With r2SCAN, we obtain for the point defect F_i in ZnInGaO4 (R3m) a minimum F–Ga interatomic distance in charge state 0 of 1.93 Å and a minimum F–Ga interatomic distance in charge state -1 of 2.00 Å.